At the r²SCAN+rVV10 level, the CuAg2AsSe4(110) surface [I-4, No. 82] (terminated by a half layer of Se over AgAs) shows a WF of 5.2 eV.

According to r2SCAN, the (101) surface of NiUSe3 [Pnma] (ending in 2 Se over U) has a WF of 4.5 eV.

At the r2SCAN level, the Au3Pd4Mg(114) surface [I4/mmm, No. 139] (terminated by Au3Pd4Mg over Au3Pd4Mg) shows a WF of 5.0 eV.

According to r2SCAN, the (111) surface of YRu2Zn20 [Fd-3m] (ending in 3 Zn over RuZn3) has a WF of 4.4 eV.